First-principles data

* BAl3N4 [Cm, No. 8]: r2SCAN ⟨d⟩ from the B site to its 4 NNs 1.661 Å
* Pd6GeSi2 [P-62m, No. 189], uniaxial strain ∥ [11-20]: +1%: SevenNet-0 (machine-learned potential) (remark: doubtful: it relaxed to a cell whose proportions differ from the given one's by over 8%) strain energy per atom 0.182 meV atom⁻¹, σ_uniaxial (tensile > 0) 0.365 GPa
* In5P3As2 [I-4m2, No. 119]: PBEsol E_form -0.19 eV atom⁻¹
* LiCu7O4 [P2/m]: PBEsol E_form -0.59 eV atom⁻¹